First-principles data

ScFe6Ge4 in R-3m, no. 166 by DFT-r2SCAN => rms displacement along one axis at 0 K (Sc) 0.045 Å, rms displacement along one axis at 0 K (Fe) 0.042 Å, rms displacement along one axis at 0 K (Ge) 0.039 Å